When ordered Cd0.8Zn0.2S [R3m, rhombohedral] is calculated with Boltzmann equation in r2SCAN, the off-diagonal fraction κ_OD/κ_L at room temperature (BTE, r2SCAN) is 1.55 %, the lattice thermal conductivity anisotropy κ_max/κ_min at room temperature (r2SCAN) is 1.12, the lattice thermal conductivity along the least conductive direction at room temperature (r2SCAN) is 6.96 W/(m·K), the average frequency-normalised phonon broadening at room temperature at the r2SCAN level is 1.5 % and the average κ_L at room temperature (BTE, r2SCAN) is 7.54 W/(m·K).